{"compound": "monoclinic ordered Sn0.75Ge0.25Se", "space_group": "P2/c, No. 13", "method": "DFT-PBEsol", "remark": "without LO-TO splitting", "top zone-centre optical mode [cm-1]": 148}
{"compound": "Cs2TeCl4Br2", "space_group": "I4/mmm", "method": "DFT-PBEsol", "remark": "without LO-TO splitting", "top zone-centre optical mode [cm-1]": 263}
{"compound": "orthorhombic ordered W0.5Mo0.5SSe", "space_group": "Pmc21, No. 26", "method": "PET-OMat-S+D3(BJ) (machine-learned potential)", "remark": "without LO-TO splitting", "top zone-centre optical mode [cm-1]": 425}
{"compound": "monoclinic Fe2Hf3Si4", "space_group": "C2/m, No. 12", "method": "DFT-PBEsol", "remark": "without LO-TO splitting", "top zone-centre optical mode [cm-1]": 480}
{"compound": "ZrNb2C2", "space_group": "Immm", "method": "DFT-PBEsol", "remark": "without LO-TO splitting", "top zone-centre optical mode [cm-1]": 628}
{"compound": "tetragonal Tl2PtCl5Br", "space_group": "I4mm, No. 107", "method": "MACE-MPA-0 (machine-learned potential)", "remark": "without LO-TO splitting", "top zone-centre optical mode [cm-1]": 327}
{"compound": "orthorhombic CsClF2", "space_group": "Pnnm, No. 58", "method": "DFT-PBEsol", "remark": "without LO-TO splitting", "top zone-centre optical mode [cm-1]": 482}
{"compound": "KSnF3", "space_group": "R-3", "method": "SevenNet-0 (machine-learned potential)", "remark": "without LO-TO splitting", "top zone-centre optical mode [cm-1]": 386}
{"compound": "Sr3In2Sn2", "space_group": "Immm", "method": "PET-MAD-S 1.6 (machine-learned potential)", "remark": "without LO-TO splitting", "top zone-centre optical mode [cm-1]": 195}
{"compound": "tetragonal VPd", "space_group": "P4/mmm, No. 123", "method": "DFT-r2SCAN", "remark": "without LO-TO splitting", "top zone-centre optical mode [cm-1]": 242}
{"compound": "Cs2GeCl5Br", "space_group": "I4mm", "method": "MACE-MPA-0 (machine-learned potential)", "remark": "without LO-TO splitting", "top zone-centre optical mode [cm-1]": 290}
{"compound": "orthorhombic Sc2Se2Te", "space_group": "Immm, No. 71", "method": "DFT-PBEsol", "remark": "without LO-TO splitting", "top zone-centre optical mode [cm-1]": 253}